Simulation summary

| Compound | Space group | System | Functional | Remark | Result |
|---|---|---|---|---|---|
| TiCoCuAl | Pmmm, orthorhombic | - | EAM (force field) | doubtful: it relaxed to a cell whose proportions differ from the given one's by over 8% | volume 14.3 Å3/atom |
| La6Cu3Ni | Amm2, orthorhombic | uniaxial strain ∥ [010]: +1%, transverse dimensions constant | r2SCAN meta-GGA | - | strain energy per atom 0.573 meV/atom; σ_uniaxial (tensile > 0) 0.678 GPa |